Calculations on S interstitial at the asymmetric Σ75 (3 -4 0)/(2 -11 10) grain boundary in fcc Cu (misorientation 52.2°) (stability rank 21 (of 62 sites, from the most stable down) by ML interatomic potential, 1.04 solute atoms per nm² of area) with r2SCAN + Landauer transport (remark: this method missed its lab check on pure metals' clean boundaries; the solute changed the boundary's structure) yield an increase in resistance-area product over the clean boundary of 0.112 fΩ m², a specific resistance (resistance × area) of 0.308 fΩ m², an average reflection probability R of 26.4 % and a specific Landauer conductance (per unit area) of 0.8593 ×10¹⁵ S/m².
With PBE0-D3(BJ), we obtain for the gas-phase reaction GaMe2(NMe2) → GaMe2 + NMe2 a length of the Ga-N bond to the dissociating ligand before dissociation of 1.824 Å, a total Wiberg-Mayer bond order to the leaving ligand of 1.00, a k_rel (relaxed force constant) of the bond undergoing dissociation of 349 N/m, a q_Bader(leaving ligand) in the reactant of -0.56 e and a ΔE_elec for dissociation into unrelaxed fragments of 338 kJ mol⁻¹.
Calculations on the gas-phase dissociative electron attachment e⁻ + MeNHNH2 → N2H3 + CH3⁻ (parent molecule: methylhydrazine) with CCSD(T)//ωB97X-D3(BJ) (remark: not checked against measurements) yield a thermodynamic energy threshold E_thr at 0 K of 2.70 eV.
Calculations on the Cr–Y pair (neutral atoms, isolated) (lowest potential curve found, separated-atom asymptote set to zero) with scalar-relativistic MP2 (remark: not checked against measurements; far from CCSD(T), as second order isn't enough) yield an interaction energy at a separation of 1.3 Å of 21.83 eV and an interaction energy at a separation of 1.5 Å of 5.400 eV.